Simulation summary

compound & case & method & remark & result \\
\hline
free pair of neutral technetium and rhodium atoms & lowest electronic state found, classical scattering by the repulsive part of the potential, by centre-of-mass energy & scalar-relativistic ωB97M-V & not checked against measurements & diffusion cross section at 100 eV 4.45 Å²; diffusion cross section at 300 eV 3.00 Å²; diffusion cross section at 1000 eV 1.79 Å²; diffusion cross section at 3000 eV 0.968 Å² \\
free pair of neutral lithium and strontium atoms & lowest electronic state found, classical scattering by the repulsive part of the potential, by centre-of-mass energy & scalar-relativistic PBE0 & not checked against measurements & diffusion cross section at 100 eV 2.15 Å²; diffusion cross section at 300 eV 1.04 Å²; diffusion cross section at 1000 eV 0.420 Å²; diffusion cross section at 3000 eV 0.152 Å² \\
free pair of neutral vanadium and barium atoms & lowest electronic state found, classical scattering by the repulsive part of the potential, by centre-of-mass energy & scalar-relativistic MP2 & not checked against measurements; less sure, as one determinant describes the pair poorly & diffusion cross section at 100 eV 4.57 Å²; diffusion cross section at 300 eV 2.84 Å²; diffusion cross section at 1000 eV 1.49 Å²; diffusion cross section at 3000 eV 0.776 Å² \\
free pair of neutral aluminum and xenon atoms & lowest electronic state found, classical scattering by the repulsive part of the potential, by centre-of-mass energy & scalar-relativistic LDA & not checked against measurements & diffusion cross section at 100 eV 4.43 Å²; diffusion cross section at 300 eV 2.47 Å²; diffusion cross section at 1000 eV 1.23 Å²; diffusion cross section at 3000 eV 0.579 Å² \\
free pair of neutral molybdenum and bismuth atoms & lowest electronic state found, classical scattering by the repulsive part of the potential, by centre-of-mass energy & scalar-relativistic ωB97M-V & not checked against measurements & diffusion cross section at 100 eV 5.90 Å²; diffusion cross section at 300 eV 3.74 Å²; diffusion cross section at 1000 eV 2.12 Å²; diffusion cross section at 3000 eV 1.18 Å² \\
free pair of neutral iodine and cesium atoms & lowest electronic state found, classical scattering by the repulsive part of the potential, by centre-of-mass energy & scalar-relativistic Hartree-Fock & not checked against measurements & diffusion cross section at 100 eV 6.96 Å²; diffusion cross section at 300 eV 4.15 Å²; diffusion cross section at 1000 eV 2.23 Å²; diffusion cross section at 3000 eV 1.17 Å² \\
free pair of neutral lithium and beryllium atoms & lowest electronic state found, classical scattering by the repulsive part of the potential, by centre-of-mass energy & scalar-relativistic PBE0 & not checked against measurements & diffusion cross section at 100 eV 0.688 Å²; diffusion cross section at 300 eV 0.269 Å²; diffusion cross section at 1000 eV 0.0690 Å² \\
an isolated pair of neutral Ne and Pd atoms & lowest electronic state found, classical scattering by the repulsive part of the potential, by centre-of-mass energy & scalar-relativistic LDA & not checked against measurements & diffusion cross section at 100 eV 3.15 Å²; diffusion cross section at 300 eV 1.86 Å²; diffusion cross section at 1000 eV 0.938 Å²; diffusion cross section at 3000 eV 0.441 Å² \\
free pair of neutral fluorine and neon atoms & lowest electronic state found, classical scattering by the repulsive part of the potential, by centre-of-mass energy & scalar-relativistic MP2 & not checked against measurements & diffusion cross section at 100 eV 1.62 Å²; diffusion cross section at 300 eV 0.862 Å²; diffusion cross section at 1000 eV 0.383 Å²; diffusion cross section at 3000 eV 0.143 Å² \\
an isolated pair of neutral He and Tc atoms & lowest electronic state found, classical scattering by the repulsive part of the potential, by centre-of-mass energy & scalar-relativistic Hartree-Fock & not checked against measurements & diffusion cross section at 100 eV 1.59 Å²; diffusion cross section at 300 eV 0.808 Å²; diffusion cross section at 1000 eV 0.329 Å²; diffusion cross section at 3000 eV 0.115 Å² \\
free pair of neutral boron and tungsten atoms & lowest electronic state found, classical scattering by the repulsive part of the potential, by centre-of-mass energy & scalar-relativistic MP2 & not checked against measurements & diffusion cross section at 100 eV 2.50 Å²; diffusion cross section at 300 eV 1.47 Å²; diffusion cross section at 1000 eV 0.709 Å²; diffusion cross section at 3000 eV 0.324 Å² \\
an isolated pair of neutral Kr and Pt atoms & lowest electronic state found, classical scattering by the repulsive part of the potential, by centre-of-mass energy & scalar-relativistic PBE0 & not checked against measurements & diffusion cross section at 100 eV 4.96 Å²; diffusion cross section at 300 eV 3.26 Å²; diffusion cross section at 1000 eV 1.88 Å²; diffusion cross section at 3000 eV 1.03 Å² \\
an isolated pair of neutral V and I atoms & lowest electronic state found, classical scattering by the repulsive part of the potential, by centre-of-mass energy & scalar-relativistic MP2 & not checked against measurements & diffusion cross section at 100 eV 4.74 Å²; diffusion cross section at 300 eV 2.90 Å²; diffusion cross section at 1000 eV 1.49 Å²; diffusion cross section at 3000 eV 0.770 Å² \\
free pair of neutral neon and potassium atoms & lowest electronic state found, classical scattering by the repulsive part of the potential, by centre-of-mass energy & scalar-relativistic Hartree-Fock & not checked against measurements & diffusion cross section at 100 eV 2.65 Å²; diffusion cross section at 300 eV 1.39 Å²; diffusion cross section at 1000 eV 0.645 Å²; diffusion cross section at 3000 eV 0.258 Å² \\
free pair of neutral titanium and rhenium atoms & lowest electronic state found, classical scattering by the repulsive part of the potential, by centre-of-mass energy & scalar-relativistic MP2 & not checked against measurements; less sure, as one determinant describes the pair poorly; far from CCSD(T), as second order isn't enough & diffusion cross section at 100 eV 3.84 Å²; diffusion cross section at 300 eV 2.57 Å²; diffusion cross section at 1000 eV 1.49 Å²; diffusion cross section at 3000 eV 0.805 Å² \\
free pair of neutral phosphorus and titanium atoms & lowest electronic state found, classical scattering by the repulsive part of the potential, by centre-of-mass energy & scalar-relativistic r²SCAN & not checked against measurements & diffusion cross section at 100 eV 3.16 Å²; diffusion cross section at 300 eV 1.88 Å²; diffusion cross section at 1000 eV 0.849 Å²; diffusion cross section at 3000 eV 0.375 Å² \\
free pair of neutral yttrium and thallium atoms & lowest electronic state found, classical scattering by the repulsive part of the potential, by centre-of-mass energy & scalar-relativistic Hartree-Fock & not checked against measurements & diffusion cross section at 100 eV 5.73 Å²; diffusion cross section at 300 eV 3.58 Å²; diffusion cross section at 1000 eV 2.04 Å²; diffusion cross section at 3000 eV 1.12 Å² \\
free pair of neutral palladium and lanthanum atoms & lowest electronic state found, classical scattering by the repulsive part of the potential, by centre-of-mass energy & scalar-relativistic PBE0 & not checked against measurements & diffusion cross section at 100 eV 5.07 Å²; diffusion cross section at 300 eV 3.43 Å²; diffusion cross section at 1000 eV 2.01 Å²; diffusion cross section at 3000 eV 1.09 Å² \\
free pair of neutral argon and arsenic atoms & lowest electronic state found, classical scattering by the repulsive part of the potential, by centre-of-mass energy & scalar-relativistic PBE0 & not checked against measurements & diffusion cross section at 100 eV 3.86 Å²; diffusion cross section at 300 eV 2.22 Å²; diffusion cross section at 1000 eV 1.08 Å²; diffusion cross section at 3000 eV 0.526 Å² \\
an isolated pair of neutral Mo and Lu atoms & lowest electronic state found, classical scattering by the repulsive part of the potential, by centre-of-mass energy & scalar-relativistic PBE0 & not checked against measurements & diffusion cross section at 100 eV 4.70 Å²; diffusion cross section at 300 eV 3.13 Å²; diffusion cross section at 1000 eV 1.85 Å²; diffusion cross section at 3000 eV 1.04 Å² \\
free pair of neutral cobalt and bromine atoms & lowest electronic state found, classical scattering by the repulsive part of the potential, by centre-of-mass energy & scalar-relativistic r²SCAN & not checked against measurements & diffusion cross section at 100 eV 3.66 Å²; diffusion cross section at 300 eV 2.33 Å²; diffusion cross section at 1000 eV 1.28 Å²; diffusion cross section at 3000 eV 0.647 Å² \\
free pair of neutral argon and palladium atoms & lowest electronic state found, classical scattering by the repulsive part of the potential, by centre-of-mass energy & scalar-relativistic ωB97M-V & not checked against measurements & diffusion cross section at 100 eV 3.89 Å²; diffusion cross section at 300 eV 2.40 Å²; diffusion cross section at 1000 eV 1.30 Å²; diffusion cross section at 3000 eV 0.638 Å² \\
an isolated pair of neutral Ni and Sn atoms & lowest electronic state found, classical scattering by the repulsive part of the potential, by centre-of-mass energy & scalar-relativistic CCSD(T) & not checked against measurements; a point of its curve is missing & diffusion cross section at 100 eV 4.34 Å²; diffusion cross section at 300 eV 2.78 Å² \\
free pair of neutral boron and titanium atoms & lowest electronic state found, classical scattering by the repulsive part of the potential, by centre-of-mass energy & scalar-relativistic PBE0 & not checked against measurements & diffusion cross section at 100 eV 1.84 Å²; diffusion cross section at 300 eV 1.02 Å²; diffusion cross section at 1000 eV 0.419 Å²; diffusion cross section at 3000 eV 0.163 Å² \\
free pair of neutral ruthenium and indium atoms & lowest electronic state found, classical scattering by the repulsive part of the potential, by centre-of-mass energy & scalar-relativistic LDA & not checked against measurements & diffusion cross section at 100 eV 5.12 Å²; diffusion cross section at 300 eV 3.29 Å²; diffusion cross section at 1000 eV 1.86 Å²; diffusion cross section at 3000 eV 1.02 Å² \\
free pair of neutral iron and platinum atoms & lowest electronic state found, classical scattering by the repulsive part of the potential, by centre-of-mass energy & scalar-relativistic PBE0 & not checked against measurements & diffusion cross section at 100 eV 4.15 Å²; diffusion cross section at 300 eV 2.71 Å²; diffusion cross section at 1000 eV 1.58 Å²; diffusion cross section at 3000 eV 0.884 Å² \\
free pair of neutral neon and barium atoms & lowest electronic state found, classical scattering by the repulsive part of the potential, by centre-of-mass energy & scalar-relativistic MP2 & not checked against measurements & diffusion cross section at 100 eV 3.60 Å²; diffusion cross section at 300 eV 2.14 Å²; diffusion cross section at 1000 eV 1.07 Å² \\
free pair of neutral ruthenium and xenon atoms & lowest electronic state found, classical scattering by the repulsive part of the potential, by centre-of-mass energy & scalar-relativistic CCSD(T) & not checked against measurements & diffusion cross section at 100 eV 5.50 Å²; diffusion cross section at 300 eV 3.56 Å² \\
free pair of neutral sodium and xenon atoms & lowest electronic state found, classical scattering by the repulsive part of the potential, by centre-of-mass energy & scalar-relativistic ωB97M-V & not checked against measurements; the basis may hold a barely bound electron too tightly & diffusion cross section at 3000 eV 0.526 Å² \\
free pair of neutral carbon and rhodium atoms & lowest electronic state found, classical scattering by the repulsive part of the potential, by centre-of-mass energy & scalar-relativistic CCSD(T) & not checked against measurements & diffusion cross section at 100 eV 2.28 Å²; diffusion cross section at 300 eV 1.43 Å²; diffusion cross section at 1000 eV 0.695 Å²; diffusion cross section at 3000 eV 0.306 Å² \\
free pair of neutral indium and bismuth atoms & lowest electronic state found, classical scattering by the repulsive part of the potential, by centre-of-mass energy & scalar-relativistic CCSD(T) & not checked against measurements & diffusion cross section at 100 eV 5.89 Å²; diffusion cross section at 300 eV 3.94 Å² \\
an isolated pair of neutral He and Ag atoms & lowest electronic state found, classical scattering by the repulsive part of the potential, by centre-of-mass energy & scalar-relativistic LDA & not checked against measurements & diffusion cross section at 100 eV 1.56 Å²; diffusion cross section at 300 eV 0.802 Å²; diffusion cross section at 1000 eV 0.340 Å²; diffusion cross section at 3000 eV 0.124 Å² \\